RPBE//rev-vdW-DF2 run on AlHI2 adsorbed on Cu(111) (remark: the same calculation in rev-vdW-DF2 missed its lab check on binding energies) finished: harmonic Gibbs free energy of adsorption at 10 Pa and 200 °C = 0.37 eV, harmonic Gibbs free energy of adsorption at 10 Pa and 300 °C = 0.62 eV, harmonic Gibbs free energy of adsorption at 10 Pa and 400 °C = 0.88 eV
optB88-vdW//rev-vdW-DF2 run on Ru(Me-amd)2(CO)2 adsorbed on Al-terminated RuAl(100), Me-amd: N,N'-dimethylacetamidinate (remark: the same calculation in rev-vdW-DF2 missed its lab check on binding energies) finished: harmonic Gibbs free energy of adsorption at 10 Pa and 200 °C = -0.66 eV, harmonic Gibbs free energy of adsorption at 10 Pa and 300 °C = -0.29 eV, harmonic Gibbs free energy of adsorption at 10 Pa and 400 °C = 0.08 eV
optB88-vdW//rev-vdW-DF2 run on Al(N(CH3)2)2(acac) adsorbed on Al/Ni-terminated NiAl(110), acac: acetylacetonate (remark: the same calculation in rev-vdW-DF2 missed its lab check on binding energies) finished: harmonic Gibbs free energy of adsorption at 10 Pa and 200 °C = -0.57 eV, harmonic Gibbs free energy of adsorption at 10 Pa and 300 °C = -0.24 eV, harmonic Gibbs free energy of adsorption at 10 Pa and 400 °C = 0.09 eV
rev-vdW-DF2 run on CH3CH2CH3 adsorbed on Mo(110) (remark: this method missed its lab check on binding energies) finished: harmonic Gibbs free energy of adsorption at 10 Pa and 200 °C = 0.69 eV, harmonic Gibbs free energy of adsorption at 10 Pa and 300 °C = 0.91 eV, harmonic Gibbs free energy of adsorption at 10 Pa and 400 °C = 1.12 eV
optB88-vdW//rev-vdW-DF2 run on cyclo[CH2CH2CH2CHCH] adsorbed on Si-terminated NiSi2(111) (remark: the same calculation in rev-vdW-DF2 missed its lab check on binding energies) finished: harmonic Gibbs free energy of adsorption at 10 Pa and 200 °C = 0.14 eV, harmonic Gibbs free energy of adsorption at 10 Pa and 300 °C = 0.42 eV, harmonic Gibbs free energy of adsorption at 10 Pa and 400 °C = 0.71 eV
r2SCAN+rVV10//rev-vdW-DF2 run on adsorbed Ti(CH3)Cl3 on Si–Ti-terminated C54-TiSi2(131) (lattice constants ordered a < b < c) (remark: the same calculation in rev-vdW-DF2 missed its lab check on binding energies; some starts fell apart, so it may be short-lived) finished: harmonic Gibbs free energy of adsorption at 10 Pa and 200 °C = -1.76 eV, harmonic Gibbs free energy of adsorption at 10 Pa and 300 °C = -1.47 eV, harmonic Gibbs free energy of adsorption at 10 Pa and 400 °C = -1.18 eV
RPBE//rev-vdW-DF2 run on NH3 adsorbed on Si-terminated IrSi(011) (axes b < a < c) (remark: the same calculation in rev-vdW-DF2 missed its lab check on binding energies) finished: harmonic Gibbs free energy of adsorption at 10 Pa and 200 °C = 0.33 eV, harmonic Gibbs free energy of adsorption at 10 Pa and 300 °C = 0.55 eV, harmonic Gibbs free energy of adsorption at 10 Pa and 400 °C = 0.77 eV
optB88-vdW//rev-vdW-DF2 run on CH3CH2OH/Ir(111) adsorption system (remark: the same calculation in rev-vdW-DF2 missed its lab check on binding energies) finished: harmonic Gibbs free energy of adsorption at 10 Pa and 200 °C = 0.41 eV, harmonic Gibbs free energy of adsorption at 10 Pa and 300 °C = 0.65 eV, harmonic Gibbs free energy of adsorption at 10 Pa and 400 °C = 0.89 eV